According to transition-state theory on optB88-vdW//r²SCAN+rVV10, the reaction Ru(cymene)(chd) → Ru(cymene)* + chd* (Ru(cymene)(chd) = (1,3-cyclohexadiene)(p-cymene)ruthenium) at a full inhibitor layer of acetic acid (bound by AcOH → C2H3O2* + ½ H2; 5.6 per nm²) on pristine (100) surface of TiN (1.78 nm² cell, gas at 10 Pa) (remark: not checked against measurements; a surface atom is drawn up, over an unknown barrier; from a constrained structure, not a true saddle; its electronic state is in doubt; the final products' energy is unknown; the inhibitors move aside, over an unknown barrier; with estimated vibrations) has a log10(r_net / s⁻¹) per site at 150 °C, competing reactions neglected of -71.0, a log10(r_net / s⁻¹) per site at 250 °C, competing reactions neglected of -57.9 and a log10(r_net / s⁻¹) per site at 350 °C, competing reactions neglected of -49.0. At the transition-state theory on optB88-vdW//r²SCAN+rVV10 level, the reaction Mo(CO)6 → Mo(CO)5* + CO* (and then CO leaves to the gas) on half-monolayer Cl adsorbed in the fourfold hollows of Cu(100) (c(2×2) overlayer) (1.01 nm² cell, gas at 10 Pa) (remark: r2SCAN+rVV10 missed its lab check on sticking probabilities; an upper limit) shows a log10(r_net / s⁻¹) per site at 150 °C, competing reactions neglected of -10.8, a log10(r_net / s⁻¹) per site at 250 °C, competing reactions neglected of -8.6, a log10(r_net / s⁻¹) per site at 350 °C, competing reactions neglected of -7.1 and a log10(r_net / s⁻¹) per site at 450 °C, competing reactions neglected of -6.0. According to transition-state theory on ωB97M-V//r²SCAN+rVV10, the reaction O-H* + HfCl4 → O-HfCl3* + HCl at a full inhibitor layer of (tert-butyl)(dimethylamino)dimethylsilane (bound by SiMe2(tBu)(NMe2) + H* → SiC6H15* + C2H7N; 2.1 per nm²), less one molecule per cell, on amorphous SiO2 with 4.1 OH per nm² (1.45 nm² cell, gas at 10 Pa) (remark: not checked against measurements; one patch of a glass that a learned potential made; the slab has a lower form; with estimated vibrations) has a log10(r_net / s⁻¹) per site at 150 °C, competing reactions neglected of 4.1, a log10(r_net / s⁻¹) per site at 250 °C, competing reactions neglected of 4.1 and a log10(r_net / s⁻¹) per site at 350 °C, competing reactions neglected of 4.0. At the transition-state theory on r²SCAN+rVV10 level, the reaction [C4H9S]* + Ru(tmm)(CO)3 → [C4H9S]Ru(tmm)(CO)2* + CO (Ru(tmm)(CO)3 = tricarbonyl(trimethylenemethane)ruthenium) at a full inhibitor layer of butanethiol (bound by BuSH → C4H9S* + H*; 4.4 per nm²) on bare NiSi(010) slab cut from the Pnma cell with b as its shortest edge (1.13 nm² cell, gas at 10 Pa) (remark: not checked against measurements; a higher saddle may lie on the way; from a constrained structure, not a true saddle; the slab has a lower form; with estimated vibrations) shows a log10(r_net / s⁻¹) per site at 150 °C, competing reactions neglected of -28.8, a log10(r_net / s⁻¹) per site at 250 °C, competing reactions neglected of -23.8 and a log10(r_net / s⁻¹) per site at 350 °C, competing reactions neglected of -20.4. At the transition-state theory on r²SCAN+rVV10 level, the reaction [C6H5N]H* + Ru(EtCp)2 → [C6H5N]Ru(EtCp)* + EtCpH (Ru(EtCp)2 = bis(ethylcyclopentadienyl)ruthenium) at a full inhibitor layer of aniline (bound by aniline → C6H6N* + ½ H2; 2.7 per nm²) on clean (110) facet of W (1.48 nm² cell, gas at 10 Pa) (remark: not checked against measurements; an upper limit; assumes that the by-product leaves freely; the final products' energy is unknown; with estimated vibrations) shows a log10(r_net / s⁻¹) per site at 150 °C, competing reactions neglected of -29.2, a log10(r_net / s⁻¹) per site at 250 °C, competing reactions neglected of -24.0 and a log10(r_net / s⁻¹) per site at 350 °C, competing reactions neglected of -20.4. At the transition-state theory on rev-vdW-DF2//r²SCAN+rVV10 level, the reaction [C4H12O3Si]* + Ru(tmm)(CO)3 → [C4H12O3Si]Ru(tmm)(CO)2* + CO (Ru(tmm)(CO)3 = tricarbonyl(trimethylenemethane)ruthenium) at a full inhibitor layer of butyltrihydroxysilane (bound by Si(nBu)(OH)3 → SiC4H11O3* + ½ H2; 5.1 per nm²) on clean (0001) facet of Ru (1.57 nm² cell, gas at 10 Pa) (remark: not checked against measurements; from a constrained structure, not a true saddle; the final products' energy is unknown; with estimated vibrations) shows a log10(r_net / s⁻¹) per site at 150 °C, competing reactions neglected of -56.2, a log10(r_net / s⁻¹) per site at 250 °C, competing reactions neglected of -45.7 and a log10(r_net / s⁻¹) per site at 350 °C, competing reactions neglected of -38.6. According to transition-state theory on r²SCAN+rVV10, the reaction Ru(EtCp)(dmpd) → C14H19Ru* + H* (by C-H scission; Ru(EtCp)(dmpd) = (2,4-dimethylpentadienyl)(ethylcyclopentadienyl)ruthenium) on a-WO3 surface (4.1 OH nm⁻²) representing the native oxide of tungsten (1.46 nm² cell, gas at 10 Pa) (remark: this method missed its lab check on sticking probabilities; a by-product's leaving isn't counted; an upper limit; from a constrained structure, not a true saddle; its electronic state is in doubt; one patch of a glass that a learned potential made; the product can fall back, so it assumes a further step that takes 1 s; with estimated vibrations) has a log10(r_net / s⁻¹) per site at 150 °C, competing reactions neglected of -17.5, a log10(r_net / s⁻¹) per site at 250 °C, competing reactions neglected of -15.5, a log10(r_net / s⁻¹) per site at 350 °C, competing reactions neglected of -15.4 and a log10(r_net / s⁻¹) per site at 450 °C, competing reactions neglected of -15.3. According to transition-state theory on HSE06-D3(BJ)//r²SCAN+rVV10, the reaction N-H* + Hf(NMe2)4 → N-Hf(NMe2)3* + HNMe2 (Hf(NMe2)4 = tetrakis(dimethylamido)hafnium) at a full inhibitor layer of phenol (bound by phenol → C6H5O* + H*; 1.7 per nm²), less one molecule per cell, on amorphous Si3N4 surface with 4.3 NH2 nm⁻² and 4.3 NH nm⁻² (1.16 nm² cell, gas at 10 Pa) (remark: not checked against measurements; its edge-sharing tetrahedra may be unusually reactive; one patch of a glass that a learned potential made; the slab has a lower form; with estimated vibrations) has a log10(r_net / s⁻¹) per site at 150 °C, competing reactions neglected of 3.8, a log10(r_net / s⁻¹) per site at 250 °C, competing reactions neglected of 2.1 and a log10(r_net / s⁻¹) per site at 350 °C, competing reactions neglected of 0.8. At the transition-state theory on r²SCAN+rVV10 level, the reaction Ru(tmm)(CO)3 → Ru(tmm)(CO)2* + CO (Ru(tmm)(CO)3 = tricarbonyl(trimethylenemethane)ruthenium) at a full inhibitor layer of butanethiol (bound by BuSH + NH2* → C4H9S* + NH3; 3.4 per nm²) on Si(100)-2×1 fully covered by H–Si–Si–NH2 dimers with the same orientation along the row (1.18 nm² cell, gas at 10 Pa) (remark: not checked against measurements; a higher saddle may lie on the way; with estimated vibrations) shows a log10(r_net / s⁻¹) per site at 150 °C, competing reactions neglected of -24.6, a log10(r_net / s⁻¹) per site at 250 °C, competing reactions neglected of -19.9 and a log10(r_net / s⁻¹) per site at 350 °C, competing reactions neglected of -16.7. According to transition-state theory on optB88-vdW//r²SCAN+rVV10, the reaction [C5H7O2]* + CoCp(CO)2 → [C5H7O2]Co(C5H5)(CO)* + CO (CoCp(CO)2 = dicarbonyl(cyclopentadienyl)cobalt) at a full inhibitor layer of acetylacetone (enol) (bound by Hacac → C5H7O2* + ½ H2; 2.7 per nm²) on clean (0001) facet of Co (1.47 nm² cell, gas at 10 Pa) (remark: not checked against measurements; a higher saddle may lie on the way; no saddle was found; the products lie above the transition state; with estimated vibrations) has a log10(r_net / s⁻¹) per site at 150 °C, competing reactions neglected of -16.8, a log10(r_net / s⁻¹) per site at 250 °C, competing reactions neglected of -13.9 and a log10(r_net / s⁻¹) per site at 350 °C, competing reactions neglected of -11.8. At the transition-state theory on HSE06-D3(BJ)//r²SCAN+rVV10 level, the reaction O-H* + HfCp(OMe)3 → O-Hf(C5H5)(OMe)2* + MeOH (HfCp(OMe)3 = (cyclopentadienyl)trimethoxohafnium) at a full inhibitor layer of butanethiol (bound by BuSH + OH* → C4H9S* + H2O; 3.3 per nm²), less one molecule per cell, on a-HfO2 slab with 6.7 surface OH per nm² (1.19 nm² cell, gas at 10 Pa) (remark: not checked against measurements; one patch of a glass that a learned potential made; with estimated vibrations) shows a log10(r_net / s⁻¹) per site at 150 °C, competing reactions neglected of 4.1, a log10(r_net / s⁻¹) per site at 250 °C, competing reactions neglected of 3.6 and a log10(r_net / s⁻¹) per site at 350 °C, competing reactions neglected of 2.3. At the transition-state theory on r²SCAN+rVV10 level, the reaction O-H* + MoCl5 → O-MoCl4* + HCl at a full inhibitor layer of benzoic acid (bound by PhCOOH + OH* → C7H5O2* + H2O; 4.5 per nm²) on a-Al2O3 slab with 7.2 surface OH per nm² (1.11 nm² cell, gas at 10 Pa) (remark: not checked against measurements; from a constrained structure, not a true saddle; one patch of a glass that a learned potential made; the final products' energy is unknown; the slab has a lower form; with estimated vibrations) shows a log10(r_net / s⁻¹) per site at 250 °C, competing reactions neglected of -42.2, a log10(r_net / s⁻¹) per site at 400 °C, competing reactions neglected of -33.3 and a log10(r_net / s⁻¹) per site at 550 °C, competing reactions neglected of -27.7. At the transition-state theory on optB88-vdW//r²SCAN+rVV10 level, the reaction [C4H9S]* + MoCl5 → Cl* + [C4H9S]MoCl4 at a full inhibitor layer of butanethiol (bound by BuSH → C4H9S* + ½ H2; 5.4 per nm²), less one molecule per cell, on clean (111) facet of Pt (1.67 nm² cell, gas at 10 Pa) (remark: not checked against measurements; a lower path may exist; from a constrained structure, not a true saddle; the products lie above the transition state; the separated products may be too high; the top may be a constrained point on the way into the layer; with estimated vibrations) shows a log10(r_net / s⁻¹) per site at 250 °C, competing reactions neglected of -1.4, a log10(r_net / s⁻¹) per site at 400 °C, competing reactions neglected of 0.3 and a log10(r_net / s⁻¹) per site at 550 °C, competing reactions neglected of 1.3. According to transition-state theory on rev-vdW-DF2//r²SCAN+rVV10, the reaction [C4H9S]* + MoO2Br2 → Br* + [C4H9S]MoO2Br* at a full inhibitor layer of butanethiol (bound by BuSH → C4H9S* + ½ H2; 5.9 per nm²) on clean (110) facet of Mo (1.54 nm² cell, gas at 10 Pa) (remark: not checked against measurements; from a constrained structure, not a true saddle; other bonds change too; the adsorbed precursor is ionized, so this holds only at about one per cell; the top may be a constrained point on the way into the layer; with estimated vibrations) has a log10(r_net / s⁻¹) per site at 250 °C, competing reactions neglected of -16.3, a log10(r_net / s⁻¹) per site at 400 °C, competing reactions neglected of -12.9 and a log10(r_net / s⁻¹) per site at 550 °C, competing reactions neglected of -10.7. According to transition-state theory on HSE06-D3(BJ)//r²SCAN+rVV10, the reaction O-H* + Ru(PhEt)(Et-chd) → O-Ru(PhEt)(Et-chd·H)* (Ru(PhEt)(Et-chd) = (1-ethyl-1,4-cyclohexadiene)(ethylbenzene)ruthenium) on a-InGaZnO4 slab with 6.9 surface OH per nm² (1.16 nm² cell, gas at 10 Pa) (remark: r2SCAN+rVV10 missed its lab check on sticking probabilities; a lower path may exist; crowded by its periodic images; one patch of a glass that a learned potential made; the product can fall back, so it assumes a further step that takes 1 s; the slab has a lower form) has a log10(r_net / s⁻¹) per site at 150 °C, competing reactions neglected of -7.6, a log10(r_net / s⁻¹) per site at 250 °C, competing reactions neglected of -8.9, a log10(r_net / s⁻¹) per site at 350 °C, competing reactions neglected of -10.1 and a log10(r_net / s⁻¹) per site at 450 °C, competing reactions neglected of -10.9. At the transition-state theory on rev-vdW-DF2//r²SCAN+rVV10 level, the reaction O-H* + HfCl4 → O-HfCl3* + HCl at a full inhibitor layer of (dimethylamino)trimethylsilane (bound by SiMe3(NMe2) + H* → SiC3H9* + C2H7N; 3.3 per nm²), less one molecule per cell, on Si0.5Ge0.5(100) with OH on each dimer's Si and H on its Ge, on alternate sides of the row (1.22 nm² cell, gas at 10 Pa) (remark: not checked against measurements; one random arrangement of the alloy; with estimated vibrations) shows a log10(r_net / s⁻¹) per site at 150 °C, competing reactions neglected of 1.2, a log10(r_net / s⁻¹) per site at 250 °C, competing reactions neglected of 0.8 and a log10(r_net / s⁻¹) per site at 350 °C, competing reactions neglected of 0.5.